DFT results

Re_4 on clean α-Al$_{2}$O$_{3}$(0001), no reaction with the surface / r2SCAN+rVV10 (remark: this method missed its lab check; the flat form isn't level) / energy of the heaped or upright form less the flat-lying form: 0.38 eV
SiH$_{4}$ adsorbed on hydroxylated wurtzite ZnO(0001) with 5.6 bridging OH per nm², 0.92 intact molecules per nm² / HSE06-D3//r2SCAN+rVV10 (remark: not checked against measurements; the slab has an unscreened polarization field; at best metastable, as a reacted form is lower in r2SCAN+rVV10; a bond of the surface opens) / adsorption energy, negative when adsorption is favourable: -0.94 eV